Calculated properties

With r2SCAN, we obtain for the O vacancy complexed with a H interstitial in cubic scandium(III) oxide in Ia-3 (charge -1, C1 symmetry, local vibrational mode: the highest of 3) a share of the mode's kinetic energy (on the defect's H) of 0.99 and an angle of the motion from a ⟨110⟩ direction (for the defect's H) of 5 degrees.
With RPBE on rescaled rev-vdW-DF2 geometries, we obtain for a substitutional Rh atom in the top layer of W(110) (remark: the same calculation in rev-vdW-DF2 missed its lab check on pure metals) a substitution energy (Rh taken from solid Rh, W returned to solid W) of -0.48 eV and a segregation energy (from the like site 4.4 Å deep, negative if this site is favored) of -1.29 eV.
With r2SCAN on r2SCAN+rVV10 geometries, we obtain for Os-substituted 2H-WS<sub>2</sub> (P63/mmc, 4.17% of W replaced, N_Os = 7.7×10²⁰ cm⁻³) (bulk van der Waals crystal, ordered neutral dopants, lattice fixed at undoped-host r2SCAN+rVV10 values, mm2 (C2v) site, without spin-orbit coupling) (remark: not checked against measurements; the valence band edge is ill-defined) a mean energy of the Os d level in the conduction band (above the valence band edge) of 1.35 eV, a bottom of the Os d level in the conduction band (above the valence band edge) of 1.09 eV, a top of the Os d level in the conduction band (above the valence band edge) of 1.50 eV, a filling of the Os d level in the conduction band of 0.0 % and a share on Os of the Os d level in the conduction band of 33 %.
With HSE06, we obtain for a Co-for-Y substitution in bixbyite yttrium(III) oxide (lowest-energy structure taken separately for each charge) (remark: its two charges lie on unlike sites or axes; not checked against measurements) a transition level above valence band (-1/-2) of 5.05 eV, a pressure coefficient of the transition level's height above the valence band (-1/-2) of 60 meV/GPa and a pressure coefficient of the transition level's depth below the conduction band (-1/-2) of -31 meV/GPa.
With r2SCAN-D4//ωB97X-D3(BJ), we obtain for the gas-phase ligand exchange Rh(hfac)(CO)2 + Si2H6 → RhH(CO)2 + CF3C(O)CHC(CF3)OSiH2SiH3 (hfac: hexafluoroacetylacetonate) (remark: not checked against measurements) a transition-state enthalpy at 298 K (relative to the separated reactants, singlet path, step 1 of 2) of 46.6 kJ/mol.
Calculations on InN (space group P6_3mc) doped with 4.5×10²⁰ cm⁻³ of Ge replacing 1.39% of the In atoms (ordered array of charge-neutral dopants, undoped r2SCAN cell parameters, dopant point group 3m) with r2SCAN (remark: not checked against measurements) yield a mean nearest-neighbor distance of Ge of 1.919 Å, a shortest nearest-neighbor distance of Ge of 1.917 Å, a longest nearest-neighbor distance of Ge of 1.919 Å, a displacement of Ge from the lattice site of 0.01 Å and a mean nearest-neighbor distance of the replaced atom in the undoped host of 2.163 Å.
Calculations on substitutional Sn solute at the (221)[1-10] Σ9 symmetric tilt grain boundary of fcc Au (1 Sn atom per 0.51 nm² of GB, loaded normal to the GB at 0 K, lateral dimensions fixed, 76-site bicrystal, minimum width 5.8 Å, GB spacing 13 Å, strain relative to the clean bicrystal length, tension positive) with r2SCAN yield a normal stress (at 18% strain) of 6.6 GPa.
With r2SCAN+rVV10//rev-vdW-DF2, we obtain for the reaction AlH(N(CH3)3)* → Al(N(CH3)3)* + H* on Al-terminated NiAl(100) (remark: this method puts whole depositions too far uphill) a reaction energy (each species adsorbed separately) of -0.34 eV.
With HSE06 on r2SCAN geometries, we obtain for an O atom (neighbours In at 2.04 Å (which has 5 O), In at 2.07 Å (5 O), In at 2.28 Å (7 O); 3.88 Å from the defect) at an O vacancy with one H 2.9 Å away (charge -1; as H on metal; the missing O was bonded to 1 In, 1 Ga and 2 Zn; the metals nearest to the vacant site are Ga at 1.7 Å, In at 1.9 Å, Zn at 2.2 Å, Zn at 2.3 Å and In at 3.6 Å) in a-In–Ga–Zn–O with cation ratio In:Ga:Zn = 3:2:1 (remark: such values missed their lab check; a learned potential made the glass; it may ionize in a larger cell; metals trap two of the electrons, and in HSE06 such forms are almost never as stable as charge +1) a quadrupole coupling C_Q of ¹⁷O of 6.08 MHz and a field-gradient asymmetry η of 0.45.
Calculations on the reaction PtCl2(CO)2* → PtCl2(CO)* + CO* on Si-terminated PtSi(011) (axes b < a < c) precovered with 3.8 N(CH3)2 per nm² (surface cell area 1.58 nm²) with rev-vdW-DF2 (remark: this method missed its lab check on clean surfaces' barriers; an adsorbed state may be short-lived; it may split as it lands; DFT didn't follow the whole path) yield an activation barrier from the adsorbed reactant of 0.44 eV.
Calculations on an O dangling bond (backed by one Al) near the interface of amorphous Al2O3 on monolayer WSe2 (1.1 Å into the amorphous Al2O3 from interface 2, total charge 0, reaction: O-H + H′2 → O-H′ + HH′) with r2SCAN+rVV10 (remark: one path at one site in one model; not checked against measurements) yield a forward barrier of 1.89 eV, a reverse barrier of 1.89 eV and a reaction energy (final less initial state) of 0.00 eV.
With B3LYP-D4/C-PCM, we obtain for the first transition state in the aqueous cleavage of the Si-B bond of SiH2(OH)-BH3⁻ (a cluster model of boron-doped silicon) by NH2O⁻ (3 further explicit waters, etchant at 1 mol/L, direct path with no adduct; at this point: H transfer) (remark: continuum solvation is poor at so high a charge) a Si-B distance (bond to the leaving group) of 2.098 Å and a magnitude of the imaginary frequency of 1196 cm-1.
With ωB97X-D3(BJ), we obtain for the gas-phase protolysis Zr(OH)2F2 + H2O → Zr(OH)3F + HF a Zr-F distance (reacting bond in the first reactant) of 1.92 Å, a Zr-F Mayer bond order (reacting bond in the first reactant) of 0.88, a Hirshfeld charge on the Zr in the first reactant of 0.96 e, a H-O distance (reacting bond in the second reactant) of 0.96 Å and a H-O Mayer bond order (reacting bond in the second reactant) of 1.00.
Calculations on the recoil ejection of InBr from the surface of bare a-InGaZnO<sub>4</sub> modified by 2:1 Br-for-O replacement (3.4/nm²) (outward normal recoil of the entire InBr group, E = 8.879 eV (3 In-O + 2 In-Br bonds to the substrate, In depth 1.86 Å from the topmost atom), 1.16 nm² lateral cell, 0 K, 1 trajectory, ejected fragment = kicked atoms + ligands carried along − any that split off) with r2SCAN molecular dynamics (remark: a learned potential made the glass) yield a force pulling the departing fragment back (at 197.04 fs) of 0.42 eV/Å, a force pulling the departing fragment back (at 248.04 fs) of 0.53 eV/Å, a force pulling the departing fragment back (at 305.03 fs) of 0.63 eV/Å, a force pulling the departing fragment back (at 377.03 fs) of -0.61 eV/Å and a force pulling the departing fragment back (at 440.03 fs) of 0.55 eV/Å.
With HSE06, we obtain for B on Si's site with added H near the interface of nitrided SiO2 on 4H-SiC(11-20) (depth 1.9 Å in 4H-SiC, interface 1) (remark: one site in one model) a net spin moment (charge state +2) of 0.00 μB.
With DD-RSH-CAM, we obtain for Gd on Sb's site in orthorhombic Sb2Se3 in Pnma (on the 4c site with 6 Se neighbours at a mean 2.95 Å) (remark: a charge may not be stable; the carriers may be the host's own) a lowest stable charge of -2 e.
Calculations on an O atom (bonded to 2 In and 2 Zn at 1.89 to 2.45 Å) in amorphous indium zinc oxide with an atomic In:Zn ratio of 5:1 (quenched, defect-free, sample ID 6) with r2SCAN (remark: such values missed their lab check; a learned potential made the glass) yield a quadrupole coupling C_Q of ¹⁷O of 3.31 MHz and a field-gradient asymmetry η of 0.11.
With PBEsol with a finer k-mesh on r2SCAN+rVV10 geometries, we obtain for an orthorhombic (Pca2_1) ZrO<sub>2</sub>(111) ferroelectric capacitor with Ru(0001) electrodes at zero bias (6 cation planes thick, hcp Ru strained to fit the film, abrupt single-domain model, polarization counted from cubic fluorite, with 1/2 O added for each outermost cation at its top interface, polarized away from the top interface) (remark: the same calculation in HSE06 missed its lab check) an electron barrier (interface that the polarization points away from) of 1.79 eV, an electron barrier (interface that the polarization points toward) of 1.62 eV, a hole barrier (interface that the polarization points away from) of 2.02 eV and a hole barrier (interface that the polarization points toward) of 2.19 eV.
With r2SCAN on HSE06 geometries, we obtain for an Ir-for-Al substitution in alpha-aluminium oxide in R-3c (charge -1, spin 1/2, about C1 symmetry, nucleus: O with 3 Al at 1.82 to 2.01 Å and 1 Ir at 2.08 Å, 2.08 Å from the atom with the most spin) a quadrupole coupling eQVzz/h of ¹⁷O of 2.91 MHz and a net spin on the atom (in its Voronoi cell) of 0.006 electrons.
With ωB97X-D3(BJ), we obtain for gaseous Cr(CO)5(PF3)⁺ (doublet, cation of: pentacarbonyl(trifluorophosphine)chromium) a zero-point energy of 1.428 eV.
With DD-PBE0 on HSE06 geometries, we obtain for a Si-for-Ge substitution complexed with an Y-for-Ge substitution in hexagonal germanium oxide (charge 0, spin 1/2, about C1 symmetry, nucleus: Ge with 4 O at 1.70 to 1.77 Å, 4.04 Å from the atom with the most spin) (remark: a lower, rearranged state exists; the isotropic part lacks core polarization) an isotropic ⁷³Ge hyperfine coupling a of 0.79 MHz and an axial ⁷³Ge hyperfine coupling b (A∥ = a + 2b) of -0.06 MHz.
Calculations on a Hf atom (bonded to 7 O at 2.05 to 2.40 Å and 1 F at 2.69 Å; bonded to the added F; 3.2 Å into the monoclinic HfO2(010) from the electrode's outer plane) at interstitial F (0.6 Å outside the electrode's outer plane) in a stack of monoclinic HfO2(010) between TiN(001) electrodes with 7.5 more O per nm² with r2SCAN ΔSCF (remark: atoms' shifts narrowly missed their lab check; one small model of the interface; includes a wider rearrangement of the stack; atoms move off their sites; the shift's zero is unsure by a few tenths of an eV; the frozen core made Hf's shifts 21% too large in test molecules) yield a core-level Hf 4f binding-energy shift (relative to the mean line 3 to 5.5 Å from the metal in the monoclinic HfO2(010) without the defect) of -0.11 eV.
With r2SCAN-D4//ωB97X-D3(BJ), we obtain for the gas-phase ligand exchange VCl4 + BH3 → VHCl3 + BH2Cl (remark: not checked against measurements) a reaction enthalpy at 298 K of 46.2 kJ/mol.
Calculations on the aqueous conversion of [Hf(C4H3O6)(H2O)5]⁺ (dodecahedral, singlet, ligand bound by 1 alcohol O and 2 carboxyl O, protonated at alcohol O) to [Hf(C4H4O6)(OH)(H2O)4]⁺ (pentagonal bipyramidal, singlet, ligand bound by 1 alcohol O and 1 carboxyl O, protonated at alcohol O and carboxyl O) (balanced by liquid water; ligand, in any protonation state: L-tartrate) with PBE0-D3(BJ)/SMD//B3LYP-D4 with no outer waters (remark: not checked against measurements) yield a standard Gibbs energy change at 25 °C of -1.0 kJ/mol.